Calculated properties

Compound; Symmetry; System; Theory; Remark; Result; lab value
ZrSi₃O₈; Fmm2, No. 42; -; GGA-PBE; -; volume 21 Å³ per atom; -
(11-20)-oriented B₂AsSb surface; R3m, No. 160; film thickness 3.6 Å; MACE-MPA-0 (machine-learned potential); -; surface energy 0.7 J/m²; -
NiSi (nickel silicide); Pmmn, No. 59; (010) slab, film thickness 4.9 Å; r²SCAN+rVV10; -; work function 4.7 eV; NiSi (Pnma): work function 4.82 eV
L12 Pt3Fe; Pm-3m; -; GGA-PBEsol; not the ground state; "density of states within about 0.2 eV of the Fermi level 1.143 states/eV per atom; mean Fermi velocity 2.971 10⁵ m/s; spin polarisation near the Fermi level -40.50 %; largest spin moment on one atom 3.144 μB"; ordered moment 3.3 μB (for Fe)
TiSn₂S₆ (titanium tin sulfide); -; antimony replacing tin (Sb_Sn) in a sheet, substituted fraction x = 1/6; HSE; -; electron affinity 5.7 eV; -
Sb2Te3; -; neutral Te vacancy (6-fold site) in a sheet, under -2% of biaxial strain in its plane, 45-atom cell; RPBE; -; work function 4.1 eV; -
(110)-oriented intermetallic GdLi surface; Pm-3m, No. 221; film thickness 5.2 Å; GGA-PBE; -; net moment 3.8 μB per atom; -
ordered PtSi₀.₅Ge₀.₅; Pmc2₁, No. 26; -; GGA-PBE; -; "density 12.61 g/cm³; mean distance to the nearest neighbour 2.458 Å; lattice constant a 3.681 Å; lattice constant b 6.109 Å; lattice constant c 5.750 Å; mean distance from Si to its 8 nearest neighbours 2.682 Å"; -
body-centered cubic Au; -; -; optB88-vdW; doubtful; density of states within about 0.2 eV of the Fermi level 0.285 states/eV per atom; -
BaCl₂ (barium chloride); -; (10-10)-cut slab, ≈14-Å-thick layer; r²SCAN; -; electron affinity 1.9 eV; -
(11-20)-oriented B4 MgO surface; -; film thickness 16.5 Å; HSE; -; electron affinity 2.0 eV; MgO (Fm-3m): electron affinity 1 eV
Hf₂Zr₂C₃N; R-3m, No. 166; boron replacing carbon (B_C) (next to 3 Hf and 3 Zr), substituted fraction x = 1/12; GGA-PBEsol; -; "lattice constant a 3.271 Å; lattice constant c 32.04 Å; mean distance from the doped site to its 6 nearest neighbours 2.333 Å; change in volume per atom 0.598 %"; -